Simulation summary

TaBiPb2O6 (space group R-3, #148) / DFT-LDA (remark: doubtful: it includes the strain energy of another functional's geometry) / formation energy from the elements: -2.02 eV per atom
InAu4Y (space group F-43m, #216) / RPBE / formation energy from the elements: -0.43 eV per atom
AlInNSb (space group P3m1, #156) / vdW-DF (remark: doubtful: it includes the strain energy of another functional's geometry) / formation energy from the elements: -0.09 eV per atom
Ga2InScO6 (space group R3, #146) / r2SCAN meta-GGA (remark: doubtful: it includes the strain energy of another functional's geometry) / formation energy from the elements: -2.42 eV per atom